DFT results

* reaction SiH3N(CH3)2* → N(CH3)2* + SiH3* on Si-terminated PtSi(011) (axes b < a < c) precovered with 3.8 PF3 per nm², simulation cell of 1.58 nm² in the surface plane: RPBE//rev-vdW-DF2 (remark: the barrier may be far too high, as the path may not begin at the reactant's lowest pose; counts from the reactant's rearranged layer; the top may be too high, as its layer is in a higher form than the reactant's; any barrier to entering the layer is left out) transition-state energy relative to the gas-phase reactant 1.25 eV
* indium gallium oxide (amorphous, 2 In per 1 Ga), O atom (neighbours Ga at 1.93 Å (which has 5 O), In at 2.13 Å (5 O), In at 2.14 Å (5 O); 2.8 Å from the defect) at an O vacancy (charge 0; the missing O was bonded to 2 In and 1 Ga; nearest metals Ga at 1.7 Å, In at 1.9 Å, In at 2.4 Å, In at 3.0 Å and Ga at 3.1 Å), 1 eV broadening, energies calibrated against the measured ZnO peak: r²SCAN with half a core hole (remark: such values missed their lab check; a learned potential made the glass) E_onset (O K-edge, σ = 0.25 Mb) 530.82 eV, O K-edge absorption centroid position in the 528–548 eV window 538.77 eV, energy of the 1st of 5 peaks in the oxygen K-edge X-ray absorption spectrum 532.3 eV, photon energy of O K-edge absorption peak 2 of 5 533.8 eV, O K-edge photoabsorption peak location (no. 3 of 5) 537.3 eV, energy of the 4th of 5 peaks in the oxygen K-edge X-ray absorption spectrum 541.1 eV